Simulation summary

Crystal & Symmetry & Method & Momentum relaxation time of electrons [fs] & Electron mobility from full matrix elements, along the best axis [cm²/(V s)] & Size of the Seebeck coefficient with 10¹⁸ electrons per cm³, by that model [μV/K] & Electrons' density-of-states mass on HSE06's bands [mₑ] & Electron mobility in the basal plane, where the crystal is tetragonal, trigonal or hexagonal [cm²/(V s)] & Weighted electron mobility [cm²/(V s)] \\
\hline
hexagonal rubidium rhodium telluride RbRhTe$_2$ & P6$_3$/mmc & PBEsol, with HSE06's band energies & 81 & 580 & 470 & 1.03 & 580 & 480 \\